Calculations on TiCrAs (P-62m) with LDA yield a magnetization M of 0.00 μB per atom.

Calculations on gallium monophosphide with HSE06 yield a magnetization M of 0.00 μB per atom.

With r2SCAN+U, we obtain for ZnNi4GeO8 (F-43m) a magnetization M of 0.43 μB per atom.

Calculations on Al1 Fe8 Y3 (R3m) with r2SCAN yield a magnetization M of 1.37 μB per atom.

Calculations on Ca1 Eu1 Pt2 (Cmcm) with r2SCAN yield a magnetization M of 0.00 μB per atom.

With PBE, we obtain for Co1 N2 Sr2 (I4/mmm) a magnetization M of 0.33 μB per atom.

Calculations on Ge1 Mg1 Se4 Sr1 (Ama2) with PBE yield a magnetization M of 0.00 μB per atom.

Calculations on Br5 Cs3 Hg1 (Pnma) with r2SCAN+rVV10 yield a magnetization M of 0.00 μB per atom.

With r2SCAN, we obtain for Li1 O6 Os2 (P4₂/mnm) a magnetization M of 0.00 μB per atom.

With r2SCAN+D4, we obtain for C2 Cl2 O2 Pt1 (P-1) a magnetization M of 0.00 μB per atom.

With PBE, we obtain for I3 K1 V1 (P6₃/mmc) a magnetization M of 0.00 μB per atom.

Calculations on Bi3 Br1 Cl2 Te3 (P31m) with r2SCAN+rVV10 yield a magnetization M of 0.00 μB per atom.

With r2SCAN, we obtain for Na1 Rh1 Si1 (Pnma) a magnetization M of 0.00 μB per atom.

Calculations on K2As3 (Fmmm) with r2SCAN+rVV10 yield a magnetization M of 0.00 μB per atom.

With PBE, we obtain for LuOCl (R-3m) a magnetization M of 0.00 μB per atom.

With r2SCAN+U, we obtain for Li2MgSiO4 (Imma) a magnetization M of 0.00 μB per atom.

Calculations on tin hexathiohypodiphosphate (Cmc2₁) with r2SCAN+rVV10 yield a magnetization M of 0.00 μB per atom.

With r2SCAN, we obtain for Cu2B3S4 (C2/m) a magnetization M of 0.00 μB per atom.

Calculations on ferric antimonate (I4₁/a) with r2SCAN+U yield a magnetization M of 0.00 μB per atom.

With r2SCAN, we obtain for Be5 Ir1 (F-43m) a magnetization M of 0.00 μB per atom.

With r2SCAN, we obtain for KPt2P (P4/nmm) a magnetization M of 0.00 μB per atom.

Calculations on nickel monoboride (Pnma) with r2SCAN yield a magnetization M of 0.00 μB per atom.

With r2SCAN, we obtain for MnRuAl (P4mm) a magnetization M of 0.02 μB per atom.

Calculations on Be2 Cs1 F6 Na1 (I4/mmm) with r2SCAN yield a magnetization M of 0.00 μB per atom.